* germanium selenide (GeSe) in R-3m, neutral Se vacancy (V_Se), μ_Se at the Se-rich limit: r2SCAN+D4 defect formation energy 2.28 eV
* Mg2ScAlO5(130) surface in Cmcm: G0W0 from r2SCAN, with the vacuum from r2SCAN ionisation energy by G0W0 at the most stable face 7.29 eV, electron affinity by G0W0 at the most stable face 0.35 eV
* BaLa2O2N in P-3m1: r2SCAN+rVV10 density 6.89 g/cm³, energy above competing phases -1 meV/atom, cohesive energy 6.11 eV/atom, states at Fermi level 0.23 per eV per atom
* Er2MgNi2 in R-3: r2SCAN density 8.08 g/cm³, states at Fermi level 0.571 per eV per atom
* ZnTiO3 in Imma: r2SCAN shear modulus 57 GPa, Young's modulus 152 GPa
* Zn8TlAl7As8S8 in R3m: r2SCANh calculated band gap with spin-orbit coupling 1.76 eV, density 4.25 g/cm³, energy above competing phases 31 meV/atom
* orthorhombic lead(II) oxide: r2SCAN+rVV10 energy of formation -1.27 eV/atom; vs experiment: formation enthalpy -218 kJ/mol (298 K, yellow form)
* TlCa5Co2(SeO3)8 in P2/c: r2SCAN+U (remark: the magnetic order is undecided) net moment 0.17 μB/atom
* CaAuSb in F-43m, (100) surface: r2SCAN surface energy 0.66 J/m2
* Ru2PdPt in P2/m: r2SCAN density 14.61 g/cm³, cohesive energy 5.58 eV/atom, states at Fermi level 0.89 per eV per atom
* Ca2U2O7 in Fd-3m: HSE06 calculated band gap 3.01 eV
* Fe4Ni18AlB6 in Imm2: r2SCAN energy of formation -0.24 eV/atom